DFT results

1. KBaAg2Te4 (potassium barium silver telluride) (space group No. 107): r²SCAN+rVV10 volumetric mass density 6.11 g/cm³, E_compound − E_competing phases -13 meV/atom, cohesive energy (E_coh) 3.30 eV atom⁻¹, density of states at the Fermi energy 0.24 per eV per atom
2. MgTiVP3O12 (space group No. 161), temperature: 300: HSE06 hybrid DFT (remark: without scattering by spins) largest principal value of the lattice thermal conductivity tensor at room temperature (HSE06, phonon BTE) 3.72 W/mK, mean lattice contribution to the thermal conductivity at room temperature with all elements monoisotopic (Boltzmann equation, HSE06) 3.55 W/mK, phonon thermal conductivity along a at room temperature from the BTE with HSE06 force constants 3.23 W/mK, κ_lat along the b axis at room temperature from the phonon Boltzmann equation in HSE06 3.72 W/mK, c-axis κ_l at room temperature obtained by solving the BTE at the HSE06 level 3.40 W/mK
3. rock salt SnS (space group No. 225): r2SCAN meta-GGA E_form -0.4 eV atom⁻¹ [experimental value: SnS (Pnma): formation enthalpy -100 kJ/mol, or -0.5182 eV/atom (298 K)]
4. Mn3CrP4O16 (space group No. 2): r²SCAN+U incompressibility 100 GPa